Calculated properties

Task: estimate the DFT (PBEsol) result for Pd3PtP (space group C2/m, #12) (ε_biax = +2% in the (001) plane).
Answer: mean density of states in a window of roughly ±0.2 eV centred on E_F 0.448 states/eV per atom, strain energy 11.88 meV per atom and average in-plane stress (tensile positive) 6.395 GPa

Task: estimate the optB88-vdW result for TaHf2NbSi4 (space group Pmmm, #47).
Answer: mean density of states in a window of roughly ±0.2 eV centred on E_F 0.475 states/eV per atom